Calculated properties

In3GaAlN5 (space group R3m) / r²SCAN+D4 / computed E<sub>g</sub>^dir 0.571 eV